Calculated properties

According to GGA-PBE, 6H-silicon carbide (remark: doubtful: it includes the strain energy of another functional's geometry) has an energy relative to the R3m phase of -0.02 meV atom⁻¹.